DFT results

W2MoCrN4 (space group P-6m2) was studied in MS-B86bl, where its near-Fermi-level density of states (DOS, window half-width ≈ 0.2 eV) equals 0.504 states/eV per atom.

Within r²SCAN+SOC, Ti₃InN (100) (space group C2/m) (13.3-Å-thick slab) is found to have a near-Fermi-level density of states (DOS, window half-width ≈ 0.2 eV) of 0.790 states/eV per atom.

AgCuS₆ (space group C2/m) was studied in rVV10, where its near-Fermi-level density of states (DOS, window half-width ≈ 0.2 eV) equals 0.357 states/eV per atom.

Within r2SCAN, a (112̄0)-cut slab of NiAuIn₂ (ca. 8 Å thick, outermost indium exchanged for aluminum) is found to have a near-Fermi-level density of states (DOS, window half-width ≈ 0.2 eV) of 0.447 states/eV per atom.

The (10-10) surface of ZrTiMn4 (space group P-3m1) (8.3 Å film) was studied in r2SCAN, where its near-Fermi-level density of states (DOS, window half-width ≈ 0.2 eV) equals 1.175 states/eV per atom.

Ti₂IrSi₂ (100) (space group P4/mbm) (12.2-Å-thick slab) was studied in r2SCAN, where its near-Fermi-level density of states (DOS, window half-width ≈ 0.2 eV) equals 0.490 states/eV per atom.

Sn₂GeSi (101̄0) (space group P3̄m1) (H-passivated thin film, t = 7.3 Å) was studied in PBEsol, where its near-Fermi-level density of states (DOS, window half-width ≈ 0.2 eV) equals 0.056 states/eV per atom and its E_surf with the bulk solid and H₂ molecules as reference states equals 0.164 J/m².

Within LDA, U₂Pt₂In (100) (space group P4₂/mnm) (3.7-Å-thick slab) is found to have a near-Fermi-level density of states (DOS, window half-width ≈ 0.2 eV) of 3.129 states/eV per atom, a degree of spin polarisation around E_F of 56.44 % and a highest spin moment of any atom of 1.917 Bohr magnetons.

Ti₃TaIn₂ (112̄0) (space group P3̄m1) (9.3-Å-thick slab) was studied in r²SCAN+SOC, where its near-Fermi-level density of states (DOS, window half-width ≈ 0.2 eV) equals 1.085 states/eV per atom.

Within r²SCAN+D3(BJ)-ATM, Ca₃PdZn₈ (100) (space group C2/m) (4.4-Å-thick slab) is found to have a near-Fermi-level density of states (DOS, window half-width ≈ 0.2 eV) of 0.551 states/eV per atom.

CoPt₂ (110) (space group I4/mmm) (7.6-Å-thick slab) was studied in PBEsol, where its near-Fermi-level density of states (DOS, window half-width ≈ 0.2 eV) equals 1.207 states/eV per atom, its degree of spin polarisation around E_F equals -47.34 % and its highest spin moment of any atom equals 2.062 Bohr magnetons.

Within PBEsol, Y₂ScIn₂ (100) (space group P4/mbm) (11.7-Å-thick slab) is found to have a near-Fermi-level density of states (DOS, window half-width ≈ 0.2 eV) of 1.200 states/eV per atom.

The (001) surface of TaCuGe (space group Pnma) (3.7 Å film) was studied in HSE12s+SOC, where its near-Fermi-level density of states (DOS, window half-width ≈ 0.2 eV) equals 0.558 states/eV per atom.

PdAu₂Al₆ (001) (space group Immm) (19.0-Å-thick slab) was studied in HSE06, where its near-Fermi-level density of states (DOS, window half-width ≈ 0.2 eV) equals 0.364 states/eV per atom.

Within r2SCAN, the (100) surface of Hf2In4Ga (space group P4/mbm) (10.0 Å film) is found to have a near-Fermi-level density of states (DOS, window half-width ≈ 0.2 eV) of 0.700 states/eV per atom.

BaPd₅Ga₂ (space group Immm) was studied in HSEsol, where its near-Fermi-level density of states (DOS, window half-width ≈ 0.2 eV) equals 0.234 states/eV per atom.

Zr₂Ti₂C₃ (001) (space group C2/m) (15.8-Å-thick slab) was studied in HSEsol, where its near-Fermi-level density of states (DOS, window half-width ≈ 0.2 eV) equals 0.462 states/eV per atom.

Within PBEsol, MoPtNi₂ (100) (space group I4̄m2) (3.6-Å-thick slab) is found to have a near-Fermi-level density of states (DOS, window half-width ≈ 0.2 eV) of 1.326 states/eV per atom.

La₄YIn₅ (110) (space group P4/mmm) (8.1-Å-thick slab) was studied in optB88-vdW (remark: doubtful: the cell's symmetry or starting geometry may have kept it from a lower structure), where its near-Fermi-level density of states (DOS, window half-width ≈ 0.2 eV) equals 1.399 states/eV per atom.

Within r2SCAN, AuPb₃ (100) (space group I4̄2m) (9.0-Å-thick slab) is found to have a near-Fermi-level density of states (DOS, window half-width ≈ 0.2 eV) of 0.496 states/eV per atom.

Within HISS, AuSn₂ (001) (space group C2/c) (10.7-Å-thick slab) (remark: doubtful) is found to have a near-Fermi-level density of states (DOS, window half-width ≈ 0.2 eV) of 0.415 states/eV per atom.

SrZn₂Al₂ (100) (space group I4/mmm) (4.2-Å-thick slab) was studied in PBEsol (remark: doubtful), where its near-Fermi-level density of states (DOS, window half-width ≈ 0.2 eV) equals 0.759 states/eV per atom.

The (11-20) surface of Rh3Zn2Sb (space group P-3m1) (8.7 Å film) was studied in WC, where its near-Fermi-level density of states (DOS, window half-width ≈ 0.2 eV) equals 0.491 states/eV per atom.

Within PBEsol, TiHfNbC₃ (110) (space group I4mm) (8.9-Å-thick slab) is found to have a near-Fermi-level density of states (DOS, window half-width ≈ 0.2 eV) of 0.234 states/eV per atom.

WCr₅ (100) (space group C2/m) (8.6-Å-thick slab) was studied in AM05, where its near-Fermi-level density of states (DOS, window half-width ≈ 0.2 eV) equals 0.940 states/eV per atom.

Mg₃ZnAl (110) (space group C2/m) (4.2-Å-thick slab) was studied in PBEsol (remark: doubtful), where its near-Fermi-level density of states (DOS, window half-width ≈ 0.2 eV) equals 0.630 states/eV per atom.

Within r2SCAN, LuPtP (112̄0) (space group P6̄m2) (10.1-Å-thick slab) is found to have a near-Fermi-level density of states (DOS, window half-width ≈ 0.2 eV) of 0.306 states/eV per atom.

Fe₃Ir (100) (space group Pmmn) (8.0-Å-thick slab) was studied in HSE06, where its near-Fermi-level density of states (DOS, window half-width ≈ 0.2 eV) equals 0.349 states/eV per atom, its degree of spin polarisation around E_F equals -35.79 % and its highest spin moment of any atom equals 3.316 Bohr magnetons.

Within r2SCAN, SrZnGa₂ (001) (space group Cmcm) (10.1-Å-thick slab) is found to have a near-Fermi-level density of states (DOS, window half-width ≈ 0.2 eV) of 0.641 states/eV per atom.

Within PBEsol, HfCuSiAs (100) (space group P4/nmm) (7.2-Å-thick slab) is found to have a near-Fermi-level density of states (DOS, window half-width ≈ 0.2 eV) of 0.491 states/eV per atom.

Within r²SCAN+SOC, the (110) surface of NbWMo2 (space group F-43m) (9.0 Å film) (remark: doubtful) is found to have a near-Fermi-level density of states (DOS, window half-width ≈ 0.2 eV) of 0.688 states/eV per atom.

The (110) surface of CaLa2Pd (space group Pnma) (9.0 Å film) was studied in r2SCAN, where its near-Fermi-level density of states (DOS, window half-width ≈ 0.2 eV) equals 1.197 states/eV per atom.